Pt$_2$Si (P31m, #157), substitutional lead on the silicon site (Pb$_\text{Si}$) (site 1 of 2), sublattice concentration 1/9 | hybrid DFT (HSE06) | density of electronic states g(E) within roughly 0.4 eV on either side of the Fermi level: 0.140 states/eV per atom
RuSn$_2$ (I4/mcm, #140), substitutional silver on the ruthenium site (Ag$_\text{Ru}$), sublattice concentration 1/8 | DFT (PBEsol) | density of electronic states g(E) within roughly 0.4 eV on either side of the Fermi level: 0.545 states/eV per atom
CaMgCu (P2$_1$/c, #14), substitutional lithium on the magnesium site (Li$_\text{Mg}$), sublattice concentration 1/8 | DFT (PBEsol) | density of electronic states g(E) within roughly 0.4 eV on either side of the Fermi level: 0.556 states/eV per atom
Ba$_3$Ag$_8$Ga$_3$ (P$\bar{1}$, #2), substitutional lanthanum on the barium site (La$_\text{Ba}$) (17-fold site), sublattice concentration 1/6 | DFT (r2SCAN) | density of electronic states g(E) within roughly 0.4 eV on either side of the Fermi level: 0.474 states/eV per atom